Simulation summary

Within rev-vdW-DF2, an ordered monolayer of the amine C6H7N (R-NH2 → RNH2*, R = phenyl) on bare Cu(111) (5.21 molecules per nm², 2 per cell) (remark: this kind of calculation missed its lab check; not every molecule is bonded to the surface) is found to have a monolayer thickness (from the uncoated surface's top atom to the molecules', not counting H) of 7.1 Å.